Simulation summary

non-crystalline In–Ga–Zn oxide with [In]:[Ga]:[Zn] = 1:2:1, In atom (bonded to 5 O and 1 H; to 5 O without the defect; 1.90 Å from the defect) at an O vacancy holding one H (charge +1; as H on metal; the missing O was bonded to 1 In and 2 Ga; nearest metals Ga at 1.9 Å, In at 2.0 Å, Ga at 2.9 Å, In at 3.1 Å and Zn at 3.3 Å) by LAK on r2SCAN geometries (remark: such values missed their lab check, which had only other elements; a learned potential made the glass; includes a lasting rearrangement of the glass) → quadrupole coupling C_Q of ¹¹⁵In 294 MHz
InGaZnO<sub>4</sub> with an amorphous structure, In atom (bonded to 4 O and 1 H; to 5 O without the defect; 2.00 Å from the defect) at an O vacancy holding one H (charge +1; as H on metal; the missing O was bonded to 2 In and 1 Zn; nearest metals In at 2.0 Å, In at 2.2 Å, Zn at 2.6 Å, Ga at 3.4 Å and Ga at 3.6 Å) by LAK on r2SCAN geometries (remark: such values missed their lab check, which had only other elements; a learned potential made the glass; includes a lasting rearrangement of the glass) → quadrupole coupling C_Q of ¹¹⁵In -154 MHz
amorphous indium gallium oxide with an atomic In:Ga ratio of 3:1, In atom (bonded to 6 O at 2.08 to 2.58 Å), melt-quench model no. 2, without defects by HSE06 on r2SCAN geometries (remark: such values missed their lab check, which had only other elements; a learned potential made the glass; the sign means little, as η is near 1) → quadrupole coupling C_Q of ¹¹⁵In -313 MHz
non-crystalline In–Ga–Zn oxide with [In]:[Ga]:[Zn] = 5:1:6, In atom (bonded to 6 O; 2.66 Å from the defect) at interstitial H (charge +1; as a hydroxyl; nearest metals Zn at 2.2 Å, Zn at 2.5 Å, In at 2.6 Å, In at 2.7 Å and Ga at 2.9 Å) by HSE06 on r2SCAN geometries (remark: such values missed their lab check, which had only other elements; a learned potential made the glass) → quadrupole coupling C_Q of ¹¹⁵In 154 MHz
non-crystalline In–Ga–Zn oxide with [In]:[Ga]:[Zn] = 2:2:1, In atom (bonded to 5 O at 2.05 to 2.57 Å), melt-quench model no. 2, without defects by r2SCAN with semicore states (remark: such values missed their lab check, which had only other elements; a learned potential made the glass) → quadrupole coupling C_Q of ¹¹⁵In 265 MHz
amorphous In-Ga-Zn oxide (In:Ga:Zn = 1:1:4), In atom (with a share of the trapped electrons; neighbours O at 2.16, 2.24 and 2.33 Å; nearest metal Zn at 2.65 Å; 4.11 Å from the defect) at an O vacancy holding one H (charge -1; as H on metal; the missing O was bonded to 1 Ga and 3 Zn; nearest metals Ga at 1.7 Å, Zn at 2.0 Å, Zn at 2.5 Å, Zn at 2.6 Å and Zn at 3.3 Å) by LAK on r2SCAN geometries (remark: such values missed their lab check, which had only other elements; a learned potential made the glass; it may ionize in a larger cell; metals trap two of the electrons, and in HSE06 such forms are almost never as stable as charge +1; includes a lasting rearrangement of the glass) → quadrupole coupling C_Q of ¹¹⁵In -382 MHz, field-gradient asymmetry η 0.13
In<sub>2</sub>O<sub>3</sub> with an amorphous structure, In atom (bonded to 6 O at 2.10 to 2.30 Å), melt-quench model no. 3, without defects by DFT-r2SCAN (remark: such values missed their lab check, which had only other elements; a learned potential made the glass) → quadrupole coupling C_Q of ¹¹⁵In -212 MHz, field-gradient asymmetry η 0.45
amorphous In-Zn oxide (In:Zn = 5:1), In atom (bonded to 6 O; 3.96 Å from the defect) at interstitial H (charge -1; as H on metal; nearest metals In at 1.9 Å, In at 2.0 Å, In at 2.7 Å, In at 2.9 Å and In at 3.4 Å) by HSE06 on r2SCAN geometries (remark: such values missed their lab check, which had only other elements; a learned potential made the glass; usually not the lowest form at this charge; includes a lasting rearrangement of the glass) → quadrupole coupling C_Q of ¹¹⁵In 252 MHz
non-crystalline In–Ga–Zn oxide with [In]:[Ga]:[Zn] = 3:2:1, In atom (bonded to 6 O; 3.79 Å from the defect) at an O vacancy (charge +2; the missing O was bonded to 3 In and 1 Ga; nearest metals In at 2.1 Å, In at 2.5 Å, In at 2.5 Å, Ga at 2.8 Å and Ga at 3.7 Å) by HSE06 on r2SCAN geometries (remark: such values missed their lab check, which had only other elements; a learned potential made the glass) → quadrupole coupling C_Q of ¹¹⁵In 248 MHz
non-crystalline In–Ga–Zn oxide with [In]:[Ga]:[Zn] = 3:1:1, In atom (bonded to 6 O at 2.06 to 2.37 Å), melt-quench model no. 2, without defects by LAK on r2SCAN geometries (remark: such values missed their lab check, which had only other elements; a learned potential made the glass) → quadrupole coupling C_Q of ¹¹⁵In -299 MHz
non-crystalline In–Ga–Zn oxide with [In]:[Ga]:[Zn] = 2:1:2, In atom (bonded to 4 O at 2.00 to 2.11 Å) (the higher in coupling of 2 such), melt-quench model no. 1, without defects by HSE06 on r2SCAN geometries (remark: such values missed their lab check, which had only other elements; a learned potential made the glass) → quadrupole coupling C_Q of ¹¹⁵In -204 MHz
non-crystalline In–Ga–Zn oxide with [In]:[Ga]:[Zn] = 1:3:2, In atom (bonded to 4 O at 2.01 to 2.08 Å), melt-quench model no. 7, without defects by r2SCAN with semicore states (remark: such values missed their lab check, which had only other elements; a learned potential made the glass) → quadrupole coupling C_Q of ¹¹⁵In -229 MHz
non-crystalline In–Ga–Zn oxide with [In]:[Ga]:[Zn] = 4:1:1, In atom (bonded to 5 O at 2.03 to 2.18 Å), melt-quench model no. 4, without defects by LAK on r2SCAN geometries (remark: such values missed their lab check, which had only other elements; a learned potential made the glass) → quadrupole coupling C_Q of ¹¹⁵In 180 MHz
non-crystalline In–Ga–Zn oxide with [In]:[Ga]:[Zn] = 1:1:2, In atom (with a share of the trapped electrons; neighbours O at 2.10, 2.15 and 2.23 Å; nearest metal Zn at 2.78 Å; 1.76 Å from the defect) at an O vacancy (charge 0; the missing O was bonded to 1 In and 2 Zn; nearest metals In at 1.8 Å, Zn at 1.8 Å, Zn at 2.2 Å, Zn at 2.8 Å and In at 3.4 Å) by DFT-r2SCAN (remark: such values missed their lab check, which had only other elements; a learned potential made the glass) → quadrupole coupling C_Q of ¹¹⁵In 279 MHz, field-gradient asymmetry η 0.80
non-crystalline In–Ga–Zn oxide with [In]:[Ga]:[Zn] = 2:1:3, In atom (with a share of the trapped electrons; neighbours O at 2.16, 2.23, 2.27, 2.31 and 2.44 Å; nearest metal Zn at 2.71 Å; 1.89 Å from the defect) at an O vacancy (charge 0; the missing O was bonded to 2 In and 1 Zn; nearest metals Zn at 1.7 Å, In at 1.9 Å, In at 2.1 Å, In at 3.3 Å and Zn at 3.5 Å) by DFT-r2SCAN (remark: such values missed their lab check, which had only other elements; a learned potential made the glass; it may ionize in a larger cell) → quadrupole coupling C_Q of ¹¹⁵In 229 MHz, field-gradient asymmetry η 0.74
amorphous indium zinc oxide with an atomic In:Zn ratio of 2:1, In atom (bonded to 6 O; 3.25 Å from the defect) at an O vacancy (charge +2; the missing O was bonded to 3 In; nearest metals In at 2.2 Å, In at 2.2 Å, In at 2.8 Å, In at 3.3 Å and In at 3.6 Å) by HSE06 on r2SCAN geometries (remark: such values missed their lab check, which had only other elements; a learned potential made the glass; includes a lasting rearrangement of the glass) → quadrupole coupling C_Q of ¹¹⁵In -243 MHz
amorphous In-Ga-Zn oxide (In:Ga:Zn = 3:1:2), In atom (bonded to 6 O; to 5 O without the defect; 1.86 Å from the defect) at an O vacancy (charge +2; the missing O was bonded to 3 In and 1 Zn; nearest metals Zn at 1.9 Å, In at 1.9 Å, In at 2.6 Å, In at 2.9 Å and In at 3.0 Å) by LAK on r2SCAN geometries (remark: such values missed their lab check, which had only other elements; a learned potential made the glass) → quadrupole coupling C_Q of ¹¹⁵In 181 MHz
amorphous indium gallium oxide with an atomic In:Ga ratio of 1:1, In atom (bonded to 6 O; 3.02 Å from the defect) at interstitial H (charge +1; as a hydroxyl; nearest metals Ga at 2.5 Å, Ga at 2.6 Å, In at 2.7 Å, In at 3.0 Å and In at 3.0 Å) by LAK on r2SCAN geometries (remark: such values missed their lab check, which had only other elements; a learned potential made the glass) → quadrupole coupling C_Q of ¹¹⁵In 329 MHz
amorphous In-Ga-Zn oxide (In:Ga:Zn = 4:2:3), In atom (bonded to 6 O; 2.75 Å from the defect) at an O vacancy holding two H (charge +2; as one H on metal and a hydroxyl; the missing O was bonded to 3 In; nearest metals In at 2.0 Å, In at 2.2 Å, In at 2.2 Å, Ga at 3.0 Å and Zn at 3.1 Å) by HSE06 on r2SCAN geometries (remark: such values missed their lab check, which had only other elements; a learned potential made the glass; the sign means little, as η is near 1) → quadrupole coupling C_Q of ¹¹⁵In 211 MHz
non-crystalline In–Ga–Zn oxide with [In]:[Ga]:[Zn] = 2:3:1, In atom (bonded to 6 O at 2.09 to 2.37 Å), melt-quench model no. 2, without defects by r2SCAN with semicore states (remark: such values missed their lab check, which had only other elements; a learned potential made the glass) → quadrupole coupling C_Q of ¹¹⁵In 321 MHz
amorphous indium zinc oxide with an atomic In:Zn ratio of 1:3, In atom (bonded to 5 O; 2.85 Å from the defect) at interstitial H (charge +1; as a hydroxyl; nearest metals Zn at 2.4 Å, Zn at 2.5 Å, Zn at 2.6 Å, In at 2.7 Å and Zn at 2.8 Å) by DFT-r2SCAN (remark: such values missed their lab check, which had only other elements; a learned potential made the glass; includes a lasting rearrangement of the glass) → quadrupole coupling C_Q of ¹¹⁵In -243 MHz, field-gradient asymmetry η 0.33
non-crystalline In–Ga–Zn oxide with [In]:[Ga]:[Zn] = 2:1:1, In atom (bonded to 5 O; 3.20 Å from the defect) at interstitial H (charge +1; as a hydroxyl; nearest metals Zn at 2.6 Å, In at 2.6 Å, In at 2.6 Å, Zn at 3.0 Å and Ga at 3.0 Å) by HSE06 on r2SCAN geometries (remark: such values missed their lab check, which had only other elements; a learned potential made the glass) → quadrupole coupling C_Q of ¹¹⁵In -332 MHz
amorphous In-Zn oxide (In:Zn = 1:1), In atom (bonded to 6 O at 2.04 to 2.49 Å), defect-free, quenched sample 4 by HSE06 on r2SCAN geometries (remark: such values missed their lab check, which had only other elements; a learned potential made the glass) → quadrupole coupling C_Q of ¹¹⁵In -368 MHz
non-crystalline In–Ga–Zn oxide with [In]:[Ga]:[Zn] = 5:1:3, In atom (bonded to 6 O at 2.15 to 2.23 Å), melt-quench model no. 1, without defects by r2SCAN with semicore states (remark: such values missed their lab check, which had only other elements; a learned potential made the glass) → quadrupole coupling C_Q of ¹¹⁵In -88 MHz